Crystal & Space group & System & Theory & Density of states within about 0.4 eV of the Fermi energy [states/eV per atom] \\
\hline
Al1 Li2 Pd1 & F-43m & neutral vacancy on the lithium sublattice (V$_{Li}$) (next to 4 Al and 4 Li), 64 atoms per supercell & DFT-PBEsol & 0.386 \\
Pt1 Te1 & R-3m & neutral nitrogen interstitial (N$_{i}$), 28 atoms per supercell & DFT-PBE & 0.446 \\
perovskite Ti$_{3}$AlC & - & neutral vacancy on the carbon sublattice (V$_{C}$), 35 atoms per supercell & DFT (r2SCAN) & 0.691 \\
Al1 N2 W1 & Cm & - & AM05 & 0.198 \\